| formula | symmetry | functional | remark | result |
|---|---|---|---|---|
| B$_{6}$HfTi$_{2}$ | P6/mmm | HSE12 | - | average volume per atom 8.9 Å^3/atom |
| Ag$_{3}$Al$_{2}$GaLi$_{3}$Sc$_{3}$ | Imm2 | HSE | - | average volume per atom 16.8 Å^3/atom |
| V4MnOs5 | Amm2 | PET-OMat-S (machine-learned potential) | - | incompressibility 233 GPa |
| AlAuFeTa | F$\bar{4}$3m | HSE | not the ground state | incompressibility 163 GPa |